Calculated properties

rev-vdW-DF2 run on elementary step Mo(NH3)Cl3* → MoCl3* + NH3* on the Mo/N termination of β-Mo2N(001) (remark: the barrier may be far too high, as the path may not begin at the reactant's lowest pose) finished: Mo-N distance in the transition state (breaking bond) = 2.61 Å, magnitude of the transition state's imaginary frequency (rigid slab) = 176 cm-1, net Bader charge on the adsorbate in the transition state = -0.85 e, zero-point correction to the forward barrier = -0.05 eV
rev-vdW-DF2 run on reaction Mo(N(CH3)2)2* + H* → Mo(N(CH3)2)* + HN(CH3)2* on Mo(321) (remark: the saddle is only one stage's, and another may be higher; DFT didn't follow the whole path) finished: Mo-N distance in the transition state (breaking bond) = 2.23 Å, N-H distance in the transition state (forming bond) = 1.31 Å, magnitude of the transition state's imaginary frequency (rigid slab) = 1155 cm-1, net Bader charge on the adsorbate in the transition state = -0.41 e, zero-point correction to the forward barrier = 0.01 eV
rev-vdW-DF2 run on reaction Mo(CH3C(CH2)(CH3)N)* → Mo* + CH3C(CH2)(CH3)N* on Mo/Si-terminated tetragonal MoSi2(110) (remark: the saddle has no imaginary mode on a rigid slab) finished: Mo-N distance in the transition state (breaking bond) = 3.57 Å, net Bader charge on the adsorbate in the transition state = -1.81 e, zero-point correction to the forward barrier = -0.03 eV